Simulation summary

According to DFT-PBE, the (10-14) surface of Nb2CN [R-3m] has a work function Φ of 3.43 eV.
At the r²SCAN+rVV10 level, a (010) slab of orthorhombic TaWMo [Fmm2, No. 42] shows a work function Φ of 4.83 eV.
According to DFT-r2SCAN, a (100) slab of Cr3Si-type Mo$_3$Al has a work function Φ of 4.28 eV.
According to DFT-PBE, a (211) slab of B2 TiOs has a work function Φ of 3.85 eV.
At the DFT-r2SCAN level, the (10-11) surface of Ca2Pd3Ge [R-3m] shows a work function Φ of 2.78 eV.
At the DFT-PBE level, a (110) slab of cubic Ac$_2$AgAu [Fm$\bar{3}$m, No. 225] shows a work function Φ of 2.89 eV.
According to DFT-r2SCAN, a (111) slab of tetragonal MgIrPt$_2$ [P4/mmm, No. 123] has a work function Φ of 4.74 eV.
At the DFT-PBE level, the (110) surface of LaPt4In [F-43m] shows a work function Φ of 3.98 eV.